Calculated properties

| Crystal | Space group | Case | Method | Remark | Directionally averaged hole effective mass (harmonic mean) [m_e] |
|---|---|---|---|---|---|
| SnGe<sub>4</sub>STe<sub>4</sub> | #160 | +1.5% uniaxial strain along [11-20] | MS2 | doubtful | 0.125 |
| AgAuS | #63 | +1.5% biaxial strain in the (001) plane, other dimensions held | PBEsol | - | 0.129 |
| SnSi<sub>3</sub>O<sub>8</sub> | #12 | - | LDA | - | 1.287 |
| Cd<sub>3</sub>ZnSeTe<sub>3</sub> | #160 | - | PBEsol | - | 0.140 |
| Sn<sub>2</sub>ZrTiO<sub>6</sub> | #25 | +3% uniaxial strain along [010], other dimensions held | rev-vdW-DF2 | doubtful | 0.538 |
| TiSn<sub>2</sub>S<sub>3</sub>Se<sub>3</sub> | #156 | - | r2SCAN | - | 0.238 |
| KScTi<sub>2</sub>O<sub>6</sub> | #38 | - | PBEsol | - | 1.622 |
| BiSbSeTe<sub>2</sub> | - | 2D slab, +4.5% uniaxial strain in its plane, at right angles to a shortest lattice vector | PW91 | - | 0.470 |